First-principles data

the gas-phase dissociative electron attachment e⁻ + Al(CF3)2 → Al(CF3)⁻ + CF3
functional: B2GP-PLYP-D3(BJ)//ωB97X-D3(BJ)
remark: not checked against measurements
thermochemical threshold Eth(0 K): 0.96 eV

reaction Mo((CH3)3CN)2Cl2(g) + 2/3 NH3(g) → Mo(s) + 2 CH3C(CH2)CH3(g) + H2(g) + 4/3 N2(g) + 2 HCl(g)
functional: ωB97M-V with measured sublimation enthalpies
remark: this method missed its lab check
ΔH_rxn(298 K): 1.19 eV